{"formula": "a-Ga-Zn-O (cation ratio Ga:Zn = 1:1)", "case": "Ga atom (with a share of the trapped electrons; neighbours O at 1.88 and 1.92 Å; H at 1.69 Å; nearest metal Ga at 2.47 Å; 1.09 Å from the defect) at an O vacancy holding one H (charge -1; as H on metal; the missing O was bonded to 2 Ga and 2 Zn; nearest metals Ga at 1.1 Å, Ga at 1.7 Å, Zn at 2.3 Å, Zn at 2.4 Å and Zn at 3.5 Å)", "xc": "r2SCAN", "remark": "such values missed their lab check; a learned potential made the glass; metals trap two of the electrons", "⁷¹Ga quadrupole coupling C_Q (eQV_zz/h) [MHz]": 12.7, "asymmetry η_Q of the quadrupole coupling tensor": 0.50}
{"formula": "cubic MgO (magnesium oxide)", "sg": "Fm-3m, no. 225", "case": "platinum replacing magnesium, charge 0, spin 1, about Oh symmetry, nucleus: Pt with 6 O at 2.23 Å, part of the defect and with the most spin", "xc": "DD-PBE0 on HSE06 geometries", "remark": "transition-metal guests' couplings missed their lab check; the orbital term is left out, and may be large", "anisotropic ¹⁹⁵Pt hyperfine coupling constant b (A∥ = a + 2b) [MHz]": 0.00}
{"formula": "monoclinic HfO2 (-111) surface after fluorination (18.3 × 10¹⁴ F atoms/cm²)", "case": "Al atom (bonded to 2 C, and to F of the surface) of intact adsorbed AlMe3, at a coverage of 0.76/nm²", "xc": "r2SCAN on r2SCAN+rVV10 geometries", "remark": "the surface is metastable, as it has a lower form; partly dissociated, with a bond stretched by over 18%; at best metastable, as a reacted form is lower; a bond of the surface opens", "Al Bader charge (ground state) [e]": 2.31, "QTAIM charge of Al in the presence of the core hole, including the hole's charge [e]": 2.36, "gain in QTAIM electron population of the adsorbate due to the core hole (exaggerates the charge transfer)": 0.19}
{"formula": "zinc-blende GaAs", "sg": "F-43m, no. 216", "case": "pair made of an arsenic antisite on the gallium site and an interstitial hydrogen atom, charge -1, C3v symmetry, local vibrational mode: the 2nd highest of 2, a bend or wag of H across its bond to As, 2-fold degenerate", "xc": "PBEsol at r2SCAN's lattice", "vibrational wavenumber in the harmonic approximation using a cell with 64 sites and a single k point [cm⁻¹]": 698}
{"formula": "product complex of the gas-phase ligand exchange Rh(Me-amd)(CO)2 + SiH2Cl2 → RhCl(CO)2 + SiH2ClN(C(CH3)(NCH3))(CH3)", "case": "singlet; Me-amd: N,N'-dimethylacetamidinate", "xc": "PW6B95-D3(BJ)//ωB97X-D3(BJ)", "remark": "not checked against measurements", "enthalpy relative to the separated reactants at 298 K [kJ mol⁻¹]": -78.1}
{"formula": "hydroxylated α-cristobalite SiO2(101) (single silanols, 4.9 OH/nm²)", "case": "band of the umbrella of CH3 bonded to N (mixed with the antisymmetric deformation of CH3 bonded to N; 6 modes per cell) at the reacting site after the step Zr-O-H* + Hf(NMe2)4 → Zr-O-Hf(NMe2)3* + HNMe2 (earlier: ZrCl4 binds at O-H and loses Cl as HCl, then H2O replaces the grafted group's Cl with OH, releasing HCl (three times)), supercell cross-section 1.6 nm²", "xc": "r2SCAN+rVV10", "remark": "such values missed their lab check in r2SCAN+rVV10; the product may have lower forms", "intensity-weighted average harmonic wavenumber [cm⁻¹]": 1451, "harmonic wavenumber after deuteration (H → D) [cm⁻¹]": 1107}
{"formula": "2H-MoSe2", "sg": "P63/mmc, no. 194", "case": "cobalt replacing molybdenum", "xc": "r2SCAN+rVV10", "Q_Bader(Co), q = +1 [e]": 0.47, "Q_Bader(Co), q = 0 [e]": 0.48, "Q_Bader(Co), q = -1 [e]": 0.64, "Q_Bader(Co), q = -2 [e]": 0.74}
{"formula": "(111) surface of TiN with a full NH overlayer where the next nitrogen layer would lie", "case": "surface Ti atom (bonded to 3 N, and to 2 F of the adsorbate; 1.0 Å above the adsorbate-free surface's top heavy atom) beside reacted ClF3 (split into ClF2 (on Ti) and F (on Ti)), at a coverage of 1.08/nm²", "xc": "RPBE ΔSCF on r2SCAN+rVV10 geometries", "remark": "its lab check passed, but had no case like this; an idealized termination; its calibration, in a metal, may not carry over; other products may be lower", "BE(Ti 2p3/2) relative to the Fermi edge with single-line experimental calibration [eV]": 456.01}
{"formula": "a-In-Zn-O (cation ratio In:Zn = 1:2)", "case": "In atom (bonded to 4 O; to 5 O without the defect; 1.81 Å from the defect) at an O vacancy (charge 0; the missing O was bonded to 2 In and 1 Zn; nearest metals Zn at 1.6 Å, In at 1.7 Å, In at 1.8 Å, In at 3.3 Å and Zn at 3.6 Å)", "xc": "LAK on r2SCAN geometries", "remark": "such values missed their lab check, which had only other elements; a learned potential made the glass", "¹¹⁵In NQCC (C_Q) [MHz]": -105}
{"formula": "IrO(EtCp) adsorbed on Ir(100)", "xc": "optB88-vdW//rev-vdW-DF2", "remark": "the same calculation in rev-vdW-DF2 missed its lab check; an adsorbate's ring lies on the surface, and has nearly left its metal", "energy of formation from Ir(s), CH4(g), H2O(g) and H2(g) [eV]": 5.45}
{"formula": "cubic Y2O3", "case": "pair made of aluminum replacing yttrium and zirconium replacing yttrium, charge 0, spin 1/2, on the Y site with 6 O at a mean 2.28 Å and the Y site with 6 O at a mean 2.28 Å, about C1 symmetry, nucleus: Y with 6 O at 2.22 to 2.46 Å, 3.79 Å from the atom with the most spin", "xc": "PBEsol on HSE06 geometries", "remark": "hardly checked against measurements for such a metal; the orbital term is left out, and may be large; the isotropic part lacks core polarization", "⁸⁹Y isotropic hyperfine coupling constant [MHz]": -44.7, "Y-89 axial HFCC b (A∥ = a_iso + 2b) [MHz]": -3.75}
{"formula": "2H-AlN", "case": "pair made of silicon replacing aluminum and titanium replacing aluminum, charge +1, spin 1/2, about C1 symmetry, nucleus: Ti with 4 N at 1.95 to 2.06 Å, part of the defect and with the most spin", "xc": "r2SCAN on HSE06 geometries", "remark": "transition-metal guests' couplings missed their lab check; the orbital term is left out, and may be large; in a test radical the isotropic part was over 25% off the all-electron value", "axial component of the ⁴⁷Ti hyperfine tensor, (A∥ − a_iso)/2 [MHz]": 14.3}
{"formula": "an extra W atom in amorphous LaAlO3", "case": "charge +4, mean over cells' lowest sites", "xc": "r2SCAN", "remark": "a learned potential made the glass", "q_Bader(W) [e]": 2.24, "net spin moment [Bohr magnetons]": 1}
{"formula": "Sn replacing Ga, plus added H, near the interface of an amorphous HfO2 layer on amorphous InGaZnO4", "case": "z = 1.2 Å into amorphous InGaZnO4, with z = 0 at interface 1", "xc": "TASK", "remark": "one site in one model; a metastable level in HSE06; the glass itself may hold the carrier; includes a wider rearrangement of the stack; the same calculation in HSE06 missed its lab check", "thermodynamic transition level ε(+1/0) relative to the valence band maximum of amorphous InGaZnO4 [eV]": 1.81}
{"formula": "α-Al2O3", "case": "pair made of silicon replacing aluminum and silicon replacing aluminum, charge -2, C3 symmetry, local vibrational mode: the 2nd highest of 2", "xc": "RPBE at r2SCAN's lattice", "remark": "its lab check passed, but had no case like this; may lie within the host's longitudinal optical band", "vibrational frequency in the harmonic approximation [cm⁻¹]": 909}
{"formula": "individual Al atom on the (100) surface of Ag", "xc": "transition-state theory on RPBE with r2SCAN+rVV10's prefactor", "remark": "the same calculation in r2SCAN+rVV10 missed its lab check on barriers; the prefactor is assumed, and may be tenfold off", "adatom-surface atom exchange rate per path at 25 °C [s⁻¹]": 1.7e+09, "adatom-surface atom exchange rate per path at 100 °C [s⁻¹]": 8.8e+09, "adatom-surface atom exchange rate per path at 250 °C [s⁻¹]": 5.7e+10, "adatom-surface atom exchange rate per path at 400 °C [s⁻¹]": 1.6e+11}
{"formula": "hexagonal SiC", "sg": "P63mc, no. 186", "case": "Fe substituting for Si at the C-core basal-plane 30° Shockley partial, 4H polytype, Burgers vector 1/3⟨1-100⟩, line along ⟨11-20⟩, glide plane (0001), core structure: glide set, with its core atoms paired along the line, one defect per 12.3 Å of line", "xc": "dielectric-dependent r2SCAN hybrid on r2SCAN geometries", "remark": "the same calculation in r2SCAN missed its lab check in Si", "E_b to the dislocation (q = -1, E_b > 0 attractive) [eV]": 0.74}
{"formula": "reaction Ru(C6H6)(chd)(g) + 12 NH3(g) → Ru(s) + 12 HCN(g) + 19 H2(g)", "case": "chd: 1,3-cyclohexadiene", "xc": "CCSD(T) with measured sublimation enthalpies", "enthalpy change of the reaction at 298 K [eV]": 19.44}
{"formula": "the reaction CH3CH2OH* → CH2CH2OH* + H* on Rh(111) precovered with 1.9 acac per nm²", "case": "1.57 nm² cell, acac: acetylacetonate", "xc": "optB88-vdW//rev-vdW-DF2", "remark": "the same calculation in rev-vdW-DF2 missed its lab check on clean surfaces' barriers; the clean surface's cell may differ in width", "E_TS(covered) − E_TS(clean), both relative to the gas phase [eV]": -0.11}
{"formula": "am-Ga2O3", "case": "O atom (bonded to 3 Ga; 2.71 Å from the defect) (the lower in coupling of 2 such) at interstitial H (charge -1; as H on metal; nearest metals Ga at 1.6 Å, Ga at 2.3 Å, Ga at 3.0 Å, Ga at 3.1 Å and Ga at 3.2 Å)", "xc": "r2SCAN", "remark": "such values missed their lab check; a learned potential made the glass; usually not the lowest form at this charge", "nuclear quadrupole coupling constant C_Q of ¹⁷O [MHz]": 4.79, "asymmetry η_Q of the quadrupole coupling tensor": 0.27}
{"formula": "individual Zr atom on the (0001) surface of Hf", "xc": "PBEsol", "nearest-neighbour distance to Hf at the saddle point for the most facile hop [Å]": 2.65, "saddle-point height over the outermost atom of the clean surface, lowest-energy hopping path [Å]": 2.14, "Hirshfeld spin moment (absolute value) of the diffusing adatom at the top of the lowest hopping barrier [Bohr magnetons]": 0.28}
{"formula": "wurtzite GaN", "case": "pair made of lithium replacing gallium and tin replacing gallium, charge 0, spin 1/2, about C1 symmetry, nucleus: Sn with 4 N at 2.00 to 2.08 Å, part of the defect, 4.67 Å from the atom with the most spin", "xc": "r2SCAN on HSE06 geometries", "N↑ − N↓ in the atom's Voronoi cell [electrons]": 0.000}
{"formula": "γ-polytype InSe (R3m) where Cd occupies 6.25% of the In sites, dopant density 1.1 × 10²¹ cm⁻³", "case": "3D bulk layered phase, charge-neutral ordered dopants, site bonded to 3 Se and 1 In, lower half of its layer along z, undoped r2SCAN+rVV10 cell, 3m dopant site, no spin-orbit", "xc": "TASK on r2SCAN+rVV10 geometries", "remark": "not checked against measurements; another form is close in energy, and other methods may prefer it", "magnetic moment per impurity atom [Bohr magnetons]": 0.39, "site-projected magnetic moment of Cd [Bohr magnetons]": 0.02, "moment carried by the atoms neighbouring cadmium [Bohr magnetons]": 0.11}
{"formula": "the reaction chd* → cyclo[CH2CHCHCHCHCH]* + H* on Mo/Si-terminated tetragonal MoSi2(110)", "case": "chd: 1,3-cyclohexadiene", "xc": "RPBE//rev-vdW-DF2", "remark": "not checked against measurements", "reaction energy at infinite separation of the adsorbed species [eV]": 0.45}
{"formula": "bare anatase TiO2(001)", "case": "recoil ejection of O from the surface, kick along the outward normal to the O atom, which has 3 O-Ti bonds to the surface and lies 0.92 Å below the highest atom, 1.28 nm² cell at 0 K", "xc": "r2SCAN molecular dynamics", "remark": "not checked against measurements; from the kinematics of one elastic head-on hit from behind, so not a sputtering threshold", "binary-collision lower limit on the He ion energy needed for the threshold recoil [eV]": 17.2, "binary-collision lower limit on the Ne ion energy needed for the threshold recoil [eV]": 11.2, "binary-collision lower limit on the Ar ion energy needed for the threshold recoil [eV]": 13.5, "binary-collision lower limit on the Kr ion energy needed for the threshold recoil [eV]": 20.5, "binary-collision lower limit on the Xe ion energy needed for the threshold recoil [eV]": 28.5, "knock-on threshold (incident electron energy) [keV]": 74.9}
{"formula": "β-Si3N4(10-10) (NH2: 4.5 nm⁻², NH: 4.5 nm⁻²)", "case": "etch step (*N)3Si(NH2) + HCl(g) → (*N)3SiCl + NH3(g) (HCl replacing NH2), supercell cross-section 1.32 nm²", "xc": "HSE06-D3(BJ)//r2SCAN+rVV10", "remark": "r2SCAN+rVV10 missed its lab check on barriers; a higher saddle may lie on the way; a lower path may exist; the saddle covers only a later part of the step", "TS energy relative to isolated reactants [eV]": -0.14}
{"formula": "bare Ni(111)", "case": "ordered monolayer of the thiol C8H18S (R-SH → RS* + ½ H2, R = octyl), 3.85 molecules per nm², 1 per cell", "xc": "r2SCAN+rVV10 on rev-vdW-DF2 geometries", "remark": "not checked against measurements", "energy change per molecule on reaction of the gas with the uncoated surface (negative if energy is released) [eV]": -2.44, "work function of the surface without the monolayer [eV]": 5.03}
{"formula": "tetragonal HfSiO4", "sg": "I41/amd, no. 141", "case": "tin replacing hafnium, charge -1, spin 1/2, about D2d symmetry, nucleus: O with 1 Si at 1.61 Å, 1 Hf at 2.08 Å and 1 Sn at 2.39 Å, 2.39 Å from the atom with the most spin, mean of 4 alike", "xc": "r2SCAN on HSE06 geometries", "remark": "this charge is never the stable one", "¹⁷O quadrupole coupling constant [MHz]": -3.01, "N↑ − N↓ in the atom's Voronoi cell [electrons]": 0.043}
{"formula": "p(2×2) asymmetric-dimer model of clean Si(100)", "case": "one impact of a neutral 75 eV Ar atom, perpendicular incidence, impact site 0.1 Å from the centre of the largest hollow among the top atoms, path missing Si (1.4 Å below the top) by 2.00 Å and Si (2.7 Å below the top) by 0.10 Å, slab temperature 0 K, depth origin at the host's highest atom, increasing downward", "xc": "r2SCAN molecular dynamics", "remark": "one trajectory, not a mean", "distance between the projectile and the closest atom at time 0.7 fs [Å]": 3.79, "distance between the projectile and the closest atom at time 4.1 fs [Å]": 3.46, "distance between the projectile and the closest atom at time 7.5 fs [Å]": 3.06, "distance between the projectile and the closest atom at time 10.9 fs [Å]": 2.61, "distance between the projectile and the closest atom at time 14.4 fs [Å]": 2.25, "distance between the projectile and the closest atom at time 18 fs [Å]": 1.64}
{"formula": "a-In-Zn-O (cation ratio In:Zn = 2:1)", "case": "Zn atom (bonded to 4 O; 3.49 Å from the defect) at interstitial H (charge -1; as a hydroxyl; nearest metals Zn at 2.5 Å, Zn at 2.7 Å, In at 2.7 Å, In at 3.0 Å and In at 3.0 Å)", "xc": "HSE06 on r2SCAN geometries", "remark": "such values missed their lab check; a learned potential made the glass; the structure isn't a minimum in HSE06; it may ionize in a larger cell; metals trap two of the electrons, and in HSE06 such forms are almost never as stable as charge +1; includes a lasting rearrangement of the glass", "C_Q(⁶⁷Zn) [MHz]": -24.4}
{"formula": "the gas-phase dissociative electron attachment e⁻ + SbMe2Ph → SbMePh⁻ + CH3", "xc": "r2SCAN-D4//ωB97X-D3(BJ)", "remark": "not checked against measurements", "reaction threshold energy from thermochemistry at 0 K [eV]": 0.97}
{"formula": "reaction Ni(CH3N(CH3)CH2C(CH3)O)(dmap)* → Ni(dmap)* + CH3N(CH3)CH2C(CH3)O* on Al-terminated Ni2Al3(10-11)", "case": "dmap: 1-dimethylamino-2-propoxide", "xc": "optB88-vdW//rev-vdW-DF2", "remark": "this method puts whole depositions too far uphill; a bond is so stretched that an adsorbate may be little more than its pieces", "reaction energy at infinite separation of the adsorbed species [eV]": -1.19}